Compound; Symmetry; Case; Theory; Remark; Result
HfZrO4 (HZO); Pc; Fe-for-Hf substitution, total spin moment of 4 μB in the +2 charge state and 5 μB in the +1 charge state, with a metastable structure in the +2 charge state; r2SCAN; "the same atoms are lower as another defect; may be a broken-symmetry spin state; the spin is unsure; the host itself traps this carrier about as well; this method missed its lab check"; "charge-state transition level (+/2+) referenced to the VBM 0.49 eV; charge-state transition level (+/2+) under the CBM 3.98 eV"
Dy2O3; Ia-3; Li on Dy's site, on the 8a site with 6 O neighbours at a mean 2.28 Å; DD-RSH-CAM; "the host's gap may be too wide; 4f levels left out"; "charge-state transition level (+/2+) referenced to the VBM 2.09 eV; charge-state transition level (+/2+) under the CBM 4.63 eV; charge-state transition level (2-/-) referenced to the VBM 2.45 eV; charge-state transition level (2-/-) under the CBM 4.27 eV"
an extra Rh atom in amorphous Ge2As3Se5; -; mean over cells' lowest sites; PBEsol on r2SCAN geometries; "not checked against measurements; a learned potential made the glass; the guest binds to a flaw of the glass in some cells; inside a band"; charge-state transition level (+/3+) referenced to the VBM -0.13 eV
Al3InP4; P-43m; Pb-for-Al substitution, alloy with ordered site occupancies; HSE06; "spin-orbit coupling matters here, and is left out; the host's gap may be too narrow; this method missed its lab check"; "charge-state transition level (0/+) referenced to the VBM 1.70 eV; charge-state transition level (0/+) under the CBM 0.70 eV; charge-state transition level (-/0) referenced to the VBM 2.12 eV; charge-state transition level (-/0) under the CBM 0.29 eV"
2H-MoTe2; P63/mmc; Sn on Mo's site; HSE06; -; "charge-state transition level (0/+) referenced to the VBM 0.15 eV; charge-state transition level (0/+) under the CBM 1.06 eV; charge-state transition level (-/0) referenced to the VBM 0.44 eV; charge-state transition level (-/0) under the CBM 0.77 eV"
zinc-blende GeSi; -; Ni-for-Si substitution, atomically ordered alloy, global-minimum geometry for each charge state q; r2SCAN; "the same atoms are lower as another defect; the spin is unsure; not checked against measurements"; "charge-state transition level (0/+) referenced to the VBM 0.01 eV; dε(+1/0)/dP, referenced to the VBM 0 meV/GPa; pressure coefficient of the energy separation from the (+1/0) level up to the CBM -18 meV/GPa"
rhombohedral perovskite LAO; -; Y-for-Al substitution; DD-RSH-CAM; "r2SCAN misplaces the host's 4f levels; the host's gap may be too wide"; "charge-state transition level (0/+) referenced to the VBM 1.10 eV; charge-state transition level (0/+) under the CBM 5.32 eV"
γ-InSe; R3m; interstitial Au; DD-RSH-CAM; "a lower state may be missing; spin-orbit coupling matters here, and is left out; less sure for a partly filled d or f shell; this method missed its lab check"; "charge-state transition level (-/+) referenced to the VBM 1.29 eV; charge-state transition level (-/+) under the CBM 0.16 eV"
AlAs8Ga7; F-43m; Ca-for-Al substitution, alloy with ordered site occupancies; HSE06; "spin-orbit coupling matters here, and is left out; may be too deep; not checked against measurements"; "charge-state transition level (-/0) referenced to the VBM 0.28 eV; charge-state transition level (-/0) under the CBM 1.20 eV"
Al4AsSb3; P-43m; F-for-Sb substitution, alloy with ordered site occupancies; r2SCAN+rVV10 with HSE06 band edges; "spin-orbit coupling matters here, and is left out; a charge may not be stable"; "charge-state transition level (0/2+) referenced to the VBM 0.29 eV; charge-state transition level (0/2+) under the CBM 1.13 eV; charge-state transition level (2-/0) referenced to the VBM 1.39 eV; charge-state transition level (2-/0) under the CBM 0.04 eV"
Ge4SeS3; P-1; interstitial Al, an ordered alloy; r2SCAN+rVV10 with HSE06 band edges + a hydrogenic model with r2SCAN's band mass; a lower state may be missing; "charge-state transition level (0/+) referenced to the VBM 1.59 eV; charge-state transition level (0/+) under the CBM 0.03 eV"
yttrium aluminum garnet (YAG); -; Au in an interstitial position; DD-RSH-CAM; "a lower state may be missing; spin-orbit coupling matters here, and is left out; less sure for a partly filled d or f shell; an unsure finite-size correction; the carriers may be the host's own; a charge may not be stable; the host's gap may be too wide; this method missed its lab check"; "charge-state transition level (4+/5+) referenced to the VBM 0.60 eV; charge-state transition level (4+/5+) under the CBM 7.48 eV"